DFT results

PBEsol+D3(BJ) run on tetragonal Pb3Ba5O8 (I4mm, No. 107) (remark: doubtful: it includes the strain energy of another functional's geometry) finished: formation enthalpy = -2.05 eV/atom
GGA-PBEsol run on orthorhombic GaNi3Y4 (Pmm2, No. 25) finished: formation enthalpy = -0.47 eV/atom
r²SCAN run on monoclinic Fe2TiZrH2 (C2/m, No. 12) (remark: doubtful: a missing or small moment may come from starting with too little spin, or none) finished: formation enthalpy = -0.12 eV/atom
r²SCAN run on orthorhombic ZrLu2O5 (Cmcm, No. 63) finished: formation enthalpy = -3.80 eV/atom
HSE run on orthorhombic ZnAuNi2 (Pmmn, No. 59) (remark: doubtful: it includes the strain energy of another functional's geometry) finished: formation enthalpy = -0.04 eV/atom
HSE run on monoclinic HgCd5Te6 (C2, No. 5) finished: formation enthalpy = -0.55 eV/atom
GGA-PBEsol run on trigonal Zn3Cd2MgS6 (P31m, No. 157) finished: formation enthalpy = -0.82 eV/atom
MACE-MPA-0 (machine-learned potential) run on monoclinic Bi6AuPtNi2 (Pm, No. 6) finished: formation enthalpy = -0.10 eV/atom
r2SCAN+rVV10 run on triclinic NbTa2B4 (P1, No. 1) (remark: doubtful: it includes the strain energy of another functional's geometry) finished: formation enthalpy = -0.85 eV/atom
SevenNet-l3i5+D3(BJ) (machine-learned potential) run on monoclinic ZrSrAs2O8 (C2/m, No. 12) finished: formation enthalpy = -2.18 eV/atom
GGA-PBEsol run on RbMgSbBr6 (P312) finished: formation enthalpy = -1.32 eV/atom
PET-MAD-S 1.6 (machine-learned potential) run on cubic Cs2PoAt6 (Fm-3m, No. 225) finished: formation enthalpy = -1.08 eV/atom
MACE-MPA-0 (machine-learned potential) run on orthorhombic Ga2Zn5La (Immm, No. 71) finished: formation enthalpy = -0.30 eV/atom
GGA-PBEsol run on BaCa2MgSi2O8 (P-3) finished: formation enthalpy = -3.11 eV/atom
HSE run on K2Sb2STe3 (P1) finished: formation enthalpy = -0.62 eV/atom
r²SCAN run on monoclinic Ti2AlKO6 (C2/c, No. 15) finished: formation enthalpy = -3.15 eV/atom
SevenNet-0 (machine-learned potential) run on orthorhombic Zn11Ca3 (Immm, No. 71) finished: formation enthalpy = -0.26 eV/atom
GGA-PBEsol run on orthorhombic TaBa2As3 (Cmcm, No. 63) finished: formation enthalpy = -0.93 eV/atom
r2SCAN+rVV10+SOC run on orthorhombic Ru6WTi5 (Immm, No. 71) (remark: doubtful: it includes the strain energy of another functional's geometry) finished: formation enthalpy = -0.66 eV/atom
DFT-LDA run on Sn2Se3Te (Pmn21) (remark: doubtful: it includes the strain energy of another functional's geometry) finished: formation enthalpy = -0.24 eV/atom
WC run on monoclinic SrSbO2Cl (P2_1/m, No. 11) (remark: doubtful: it includes the strain energy of another functional's geometry) finished: formation enthalpy = -2.14 eV/atom
r²SCAN run on monoclinic V2OH4 (C2/m, No. 12) finished: formation enthalpy = -0.55 eV/atom
r2SCAN+rVV10 run on rhombohedral NiHfSi (R-3m, No. 166) finished: formation enthalpy = -0.61 eV/atom
GGA-PBEsol run on Cs2PtHgBr6 (I4/mmm) finished: formation enthalpy = -1.10 eV/atom